First-principles data

According to r2SCAN meta-GGA, V migration by the vacancy mechanism in RhAl in Pm-3m (on Rh's site, paired with a vacancy of Rh) (remark: not checked against measurements) has a solute–vacancy binding energy (positive = attractive) of 0.08 eV. According to r2SCAN+rVV10, the etch step (*Si)2(*SiH)SiH + Br(g) → (*Si)2(*SiH)Si• + HBr(g) (Br• taking H) on Si(100)(2×1) with two H atoms per dimer (one on each Si) (A_cell = 1.18 nm²) (remark: its k-points omit Γ, so the gap may be too wide) has a vacuum-aligned HOMO level of the starting slab of -5.26 eV, a slab LUMO energy vs. vacuum before the reaction step of -3.56 eV, a vacuum-referenced energy of the slab's highest occupied state after reaction and desorption of any volatile product of -5.10 eV and an E_LUMO − E_vac of the slab (after the step, any gaseous product desorbed) of -3.97 eV. According to LAK on r2SCAN geometries, an O atom (bonded to 3 In and 1 Zn; 3.88 Å from the defect) at an O vacancy (charge +2; the missing O was bonded to 2 In and 2 Zn; nearest metals Zn at 2.1 Å, In at 2.3 Å, In at 2.3 Å, Zn at 2.4 Å and Zn at 3.5 Å) in In-Ga-Zn oxide (amorphous, 2:1:3 metal atomic ratio) (remark: such values missed their lab check; a learned potential made the glass) has a NQCC C_Q for ¹⁷O of -1.75 MHz. At the r2SCAN+rVV10 level, atomic bromine (one atom) on free-standing pristine ML 1H-WSe2 (remark: r2SCAN+rVV10 missed the one such barrier measured; bonds of the sheet break open; new bonds form within the sheet) shows a transition-state energy ETS for penetration (isolated-atom reference) of 7.00 eV and a relative energy at the transition state for passing through the sheet (reference ½ Br2) of 8.15 eV. At the RPBE//r2SCAN+rVV10 level, the reaction O-TaCl4* + H2O → O-TaCl3(OH)* + HCl (co-reactant's ligand exchange; following O-H* + TaCl5 → O-TaCl4* + HCl; the grafted Ta is bonded to one O and two OH of the surface) on hydroxylated α-Al2O3 (0001) with a bridging OH density of 15.3 nm⁻² (A_cell = 1.37 nm²) (remark: r2SCAN+rVV10 missed its lab check on barriers; a higher saddle may lie on the way; a lower path may exist) shows an energy barrier relative to the adsorbed reactants of 0.90 eV and an energy of the activated complex with the isolated reactants taken as zero of 0.61 eV. According to HSE06 ΔSCF on r2SCAN+rVV10 geometries, a Cl atom (in Cl2Zr; bonded to Zr, and to Si of the surface) of reacted ZrCl4 (split into Cl2Zr (on N and Si) and 2 × Cl (on Si)) on beta-Si3N4 (10-10) (clean surface) (areal coverage of 0.76 per square nanometer) (remark: not checked against measurements; other products may be lower) has an EB(Cl 2p3/2) − EB(Cl 2p3/2, Cl bonded to Zr in ZrCl4 gas) of 0.60 eV. According to r2SCAN on HSE06 geometries, a pair made of Ca on the Ga site and F in an interstitial position (Ca_Ga–F_i) in wurtzite GaN in P63mc, no. 186 (charge -1, spin 1/2, about C1 symmetry, nucleus: Ga with 4 N at 1.89 to 1.94 Å, 1.89 Å from the atom with the most spin) has a ⁶⁹Ga nuclear quadrupole coupling eQV_zz/h of 17.9 MHz and a local spin population from Voronoi analysis of -0.003 electrons. According to r2SCAN on HSE06 geometries, a pair made of Sn on the Hf site and Ti on the Hf site (Sn_Hf–Ti_Hf) in monoclinic HfO2 (charge +1, spin 1/2, about C1 symmetry, nucleus: Sn with 7 O at 2.03 to 2.37 Å, part of the defect, 2.27 Å from the atom with the most spin) has a local spin population from Voronoi analysis of -0.005 electrons.